Calculated properties

Cd2MgSe3(110) slab (C2/m), thickness t = 11.2 Å
functional: PBEsol
conduction band minimum below the vacuum level: 4.21 eV